Crystal & Symmetry & Case & Method & Remark & Result \\
\hline
wurtzite GaN & P63mc & Mn migration by the interstitial mechanism, path: the lowest for long-range travel within one plane, charge +2 & PBEsol & a rival form or path lies close; not checked against measurements & pressure derivative of the migration barrier, dE_m/dP 4.2 Å³ \\
cubic Y$_2$O$_3$ & - & boron–vacancy pair moving on the yttrium sublattice, path: the lowest for long-range travel, charge -3 & r²SCAN & a rival form or path lies close; not checked against measurements & pressure derivative of the migration barrier, dE_m/dP 4.2 Å³; lowest slope of migration energy vs. tensile biaxial strain in the (001) plane among hop orientations -318 meV/%; strain derivative of the migration barrier for biaxial strain in the (001) plane (tensile positive), maximum over orientations 112 meV/%; minimum strain derivative of the migration barrier over orientations, uniaxial stress along [110] (tensile strain positive) -242 meV/%; highest change in migration barrier per unit tensile strain over all orientations, uniaxial stress along [110] 94 meV/% \\
B1 TiC & - & nitrogen–vacancy pair moving on the carbon sublattice, path: the lowest for long-range travel & PBEsol & a rival form or path lies close; not checked against measurements & pressure derivative of the migration barrier, dE_m/dP 7.6 Å³; lowest slope of migration energy vs. tensile biaxial strain in the (001) plane among hop orientations -323 meV/%; strain derivative of the migration barrier for biaxial strain in the (001) plane (tensile positive), maximum over orientations -136 meV/%; minimum strain derivative of the migration barrier over orientations, uniaxial stress along [100] (tensile strain positive) -132 meV/%; highest change in migration barrier per unit tensile strain over all orientations, uniaxial stress along [100] 21 meV/% \\
c-In$_2$O$_3$ & - & zirconium–vacancy pair moving on the indium sublattice, path: the lowest for long-range travel, charge -2 & r²SCAN & a rival form or path lies close; not checked against measurements & pressure derivative of the migration barrier, dE_m/dP -3.7 Å³; lowest slope of migration energy vs. tensile biaxial strain in the (001) plane among hop orientations -107 meV/%; strain derivative of the migration barrier for biaxial strain in the (001) plane (tensile positive), maximum over orientations 156 meV/%; minimum strain derivative of the migration barrier over orientations, uniaxial stress along [110] (tensile strain positive) -71 meV/%; highest change in migration barrier per unit tensile strain over all orientations, uniaxial stress along [110] 119 meV/% \\
diamond cubic Si & Fd-3m & K migration by the interstitial mechanism, path: the lowest for long-range travel, charge +1 & HSE06 & the same calculation in r2SCAN missed its lab check & pressure derivative of the migration barrier, dE_m/dP 1.8 Å³; strain derivative of the migration barrier for biaxial strain in the (001) plane (tensile positive) -14 meV/%; minimum strain derivative of the migration barrier over orientations, uniaxial stress along [110] (tensile strain positive) -80 meV/%; highest change in migration barrier per unit tensile strain over all orientations, uniaxial stress along [110] 67 meV/% \\
face-centered cubic Ag & - & silicon–vacancy pair moving on the silver sublattice, path: the lowest for long-range travel & r²SCAN & a rival form or path lies close; the same calculation in PBEsol missed its lab check & pressure derivative of the migration barrier, dE_m/dP 2.9 Å³; lowest slope of migration energy vs. tensile biaxial strain in the (111) plane among hop orientations -32 meV/%; strain derivative of the migration barrier for biaxial strain in the (111) plane (tensile positive), maximum over orientations -10 meV/%; minimum strain derivative of the migration barrier over orientations, uniaxial stress along [100] (tensile strain positive) -29 meV/%; highest change in migration barrier per unit tensile strain over all orientations, uniaxial stress along [100] 10 meV/% \\
beta-Ga2O3 & C2/m & Zn migration by the interstitial mechanism, path: the lowest for long-range travel along one line, charge +2 & PBEsol & a rival form or path lies close; an unconfirmed saddle; not checked against measurements & pressure derivative of the migration barrier, dE_m/dP -3.3 Å³; strain derivative of the migration barrier for biaxial strain in the (001) plane (tensile positive) -71 meV/%; strain derivative of the migration barrier for uniaxial stress along [100] (tensile strain positive) -27 meV/% \\
alpha-Ge & - & migration of the silver interstitial, path: the lowest for long-range travel, charge +1 & PBEsol & the same calculation in r2SCAN missed its lab check & pressure derivative of the migration barrier, dE_m/dP 3.5 Å³; strain derivative of the migration barrier for biaxial strain in the (001) plane (tensile positive) -17 meV/%; minimum strain derivative of the migration barrier over orientations, uniaxial stress along [110] (tensile strain positive) -21 meV/%; highest change in migration barrier per unit tensile strain over all orientations, uniaxial stress along [110] 5 meV/% \\